We ran RPBE ΔSCF on r2SCAN+rVV10 geometries on a surface Ir atom (bonded to 9 Ir, and to Cl of the adsorbate; 1.2 Å below the adsorbate-free surface's top heavy atom; one of 2 alike) beside intact adsorbed NbCl5 on Ir(111) with a quarter monolayer of O adsorbed at fcc hollows in a (2×2) pattern (coverage 0.98 per nm²) (remark: its lab check passed, but had no case like this; partly dissociated, with a bond stretched by over 18%; at best metastable, as a reacted form is lower; a bond of the surface opens) and found that its Ir 4f7/2 binding energy (referenced to the Fermi level, calibrated to one measured line) is 60.51 eV and its Ir 4f7/2 relative binding energy (substrate line set to zero) is -0.30 eV.